- Co2Sc3Si4 (100) (C2/m, No. 12), terminated by a half layer of Sc, with Si beneath: r2SCAN Δz of surface Sc (positive away from the slab center) -0.38 Å